Simulation summary

We ran PBEsol on HSE06 geometries on a cobalt interstitial defect in monoclinic HfO2 in P2_1/c (charge +3, spin 1, about Ci symmetry, nucleus: O with 4 Hf at 2.15 to 2.27 Å, 2.58 Å from the atom with the most spin, mean of 2 alike) (remark: another electronic state than HSE06's; the sign means little, as η is near 1) and found that its ¹⁷O quadrupole coupling constant is 1.58 MHz.
When an oxygen vacancy neighboring germanium incorporated on the silicon sublattice in alpha-quartz SiO2 in P3_221 (charge -1, spin 1/2, about C1 symmetry, nucleus: O with 1 Si at 1.57 Å and 1 Ge at 1.87 Å, 1.87 Å from the atom with the most spin) is calculated with r2SCAN on HSE06 geometries (remark: a lower, rearranged state exists), the ¹⁷O quadrupole coupling constant is -4.84 MHz and the Voronoi spin population of the atom is 0.099 electrons.
We ran r2SCAN on HSE06 geometries on an oxygen interstitial neighboring an oxygen interstitial in alpha-Al2O3 in R-3c (charge +2, spin 1, about C1 symmetry, nucleus: O with 1 O at 1.31 Å and 1 Al at 1.80 Å, part of the defect, 2.67 Å from the atom with the most spin) and found that its ¹⁷O quadrupole coupling constant is -15.2 MHz and its Voronoi spin population of the atom is 0.336 electrons.